compound  symmetry  system  theory  electron affinity [eV]
Zn$_2$HgS$_3$(11-20) surface  R3m, No. 160  3.9 Å slab  HSEsol  3.42